Calculations on GdRhPt (Imma) with r2SCAN yield a nearest-neighbour spacing d(Rh–Rh) of 2.68 Å, a nearest-neighbour spacing d(Pt–Pt) of 2.69 Å and a Gd–Rh nearest-neighbor distance of 3.15 Å.
Calculations on TlPbH2Cl8 (P-1) with r²SCAN+rVV10 yield an enthalpy of formation of -0.8 eV atom⁻¹.